r²SCAN+rVV10 with HSE06 band edges gives rhombohedral Fe2O3(0001)/trigonal AlPO4(0001) a valence band offset Ev(Fe2O3) − Ev(AlPO4) of 1.70 eV and a conduction band offset Ec(Fe2O3) − Ec(AlPO4) of -2.70 eV.
r²SCAN+rVV10 with HSE06 band edges predicts that I-42d CuGaTe2(103) on Pnma Sb2S3(100) has a valence band offset Ev(CuGaTe2) − Ev(Sb2S3) of 0.956 eV and a conduction band offset Ec(CuGaTe2) − Ec(Sb2S3) of 0.370 eV.
r²SCAN+rVV10 with HSE06 band edges predicts that orthorhombic perovskite YScO3(001)/cubic KZnF3(110) has a valence band offset Ev(YScO3) − Ev(KZnF3) of 2.09 eV and a conduction band offset Ec(YScO3) − Ec(KZnF3) of 2.01 eV.
r²SCAN+rVV10 with HSE06 band edges gives cubic Rb2TeCl6(111)/t-HfO2(101) a valence band offset Ev(Rb2TeCl6) − Ev(HfO2) of 0.361 eV and a conduction band offset Ec(Rb2TeCl6) − Ec(HfO2) of -2.87 eV.
r²SCAN+rVV10 with HSE06 band edges gives tetragonal SrS2(112)/tetragonal Ga2AsP(001) [zincblende (100)] a valence band offset Ev(SrS2) − Ev(Ga2AsP) of -0.372 eV and a conduction band offset Ec(SrS2) − Ec(Ga2AsP) of 0.244 eV.
r²SCAN+rVV10 with HSE06 band edges predicts that hexagonal WSe2(0001)/hexagonal MgTe(10-10) has a valence band offset Ev(WSe2) − Ev(MgTe) of 0.552 eV and a conduction band offset Ec(WSe2) − Ec(MgTe) of -1.15 eV.
r²SCAN+rVV10 with HSE06 band edges gives I4122 CdAs2(100) on C2/c Y2SiO5(11-1) a valence band offset Ev(CdAs2) − Ev(Y2SiO5) of 3.37 eV and a conduction band offset Ec(CdAs2) − Ec(Y2SiO5) of -2.28 eV.
r²SCAN+rVV10 with HSE06 band edges gives orthorhombic MoO3(100)/cubic PbTe(110) a valence band offset Ev(MoO3) − Ev(PbTe) of -3.21 eV and a conduction band offset Ec(MoO3) − Ec(PbTe) of -0.388 eV.